Task: estimate the SevenNet-l3i5 (machine-learned potential) result for ordered CuCd0.5Zn0.5O2 (P4/mmm).
Answer: elastic constant C44 57.68 GPa, Poisson's ratio (Hill average) 0.364, longitudinal speed of sound in a polycrystal 5.613 km/s, transverse speed of sound in a polycrystal 2.595 km/s and elastic Debye temperature 393.5 K